formula; functional; result
Ti(0001) on top of MgTiO₃(0001); r2SCAN+rVV10; "shortest nearest-neighbour distance across the interface 1.96 Å; interface dipole 2.58 eV"
NaF(100) on top of Sr₃GeO(010); r2SCAN+rVV10; "shortest nearest-neighbour distance across the interface 2.32 Å; interface dipole -0.655 eV"
Fm-3m Pt(110) on Cmce LaOS(110); r2SCAN+rVV10; "shortest nearest-neighbour distance across the interface 2.17 Å; interface dipole 2.18 eV"
tetragonal MoO₂(100) on top of hexagonal BN(0001); r2SCAN+rVV10; "shortest nearest-neighbour distance across the interface 2.91 Å; interface dipole 0.457 eV"
P-31c Ti3O(10-10) on R-3 MgPdF6(01-12); r2SCAN+rVV10; "shortest nearest-neighbour distance across the interface 1.87 Å; interface dipole -4.57 eV"
In(101) on top of ZnFe₂O₄(111); r2SCAN+rVV10; "shortest nearest-neighbour distance across the interface 2.14 Å; interface dipole -1.20 eV"
PtGe₂(010) on top of monoclinic HfO₂(111̄); r2SCAN+rVV10; "shortest nearest-neighbour distance across the interface 1.84 Å; interface dipole 0.306 eV"
Fm-3m TaC(100) on R3m GeTe(11-20); r2SCAN+rVV10; "shortest nearest-neighbour distance across the interface 2.04 Å; interface dipole -0.968 eV"
P63/mmc Co(10-11) on Pnma CaSnO3(001); r2SCAN+rVV10; "shortest nearest-neighbour distance across the interface 1.95 Å; interface dipole 0.837 eV"
NiSb(101̄0) on top of NaCl(100); r2SCAN+rVV10; "shortest nearest-neighbour distance across the interface 3.33 Å; interface dipole 0.160 eV"
Fm-3m Al(100) on Fm-3m CaS(100); r2SCAN+rVV10; "shortest nearest-neighbour distance across the interface 2.72 Å; interface dipole 1.58 eV"
AuSn(101̄1) on top of NaI(100); r2SCAN+rVV10; "shortest nearest-neighbour distance across the interface 3.12 Å; interface dipole 0.584 eV"
R-3m HgIn(01-12) on Fm-3m K2Te(111); r2SCAN+rVV10; "shortest nearest-neighbour distance across the interface 3.23 Å; interface dipole 2.12 eV"
PtSb(101̄1) on top of Li₂Te(111); r2SCAN+rVV10; "shortest nearest-neighbour distance across the interface 2.61 Å; interface dipole 1.57 eV"
Ag(100) on top of tetragonal PbTiO₃(100); r2SCAN+rVV10; "shortest nearest-neighbour distance across the interface 2.42 Å; interface dipole 0.638 eV"
Ti(0001) on top of cubic CuI(111)B, coincidence cell 3; r2SCAN+rVV10; "shortest nearest-neighbour distance across the interface 2.54 Å; interface dipole -0.112 eV"
BeS(110) on top of AlAsO₄(011̄2); r2SCAN+rVV10; shortest nearest-neighbour distance across the interface 1.44 Å
rock-salt NbN(100) on top of LiBr(100); r2SCAN+rVV10; "shortest nearest-neighbour distance across the interface 2.12 Å; interface dipole -0.00196 eV"
Mo₃Si(100) on top of AlN(101̄0); r2SCAN+rVV10; "shortest nearest-neighbour distance across the interface 2.03 Å; interface dipole 0.341 eV"
TiW(110) [bcc (110)] on top of ZnSe(110); r2SCAN+rVV10; "shortest nearest-neighbour distance across the interface 2.55 Å; interface dipole 0.416 eV"
Fm-3m Al(111) on Fm-3m BaF2(111), fit 2; r2SCAN+rVV10; "shortest nearest-neighbour distance across the interface 1.88 Å; interface dipole 1.82 eV"
P63/mmc La(0001) on Pm-3m SrTiO3(100); r2SCAN+rVV10; "shortest nearest-neighbour distance across the interface 2.28 Å; interface dipole 1.90 eV"
TaB₂(0001) on top of AlN(112̄0), coincidence cell 3; r2SCAN+rVV10; "shortest nearest-neighbour distance across the interface 2.21 Å; interface dipole 1.52 eV"
SrSn(010) on top of ZnSe(110); r2SCAN+rVV10; "shortest nearest-neighbour distance across the interface 2.96 Å; interface dipole -2.11 eV"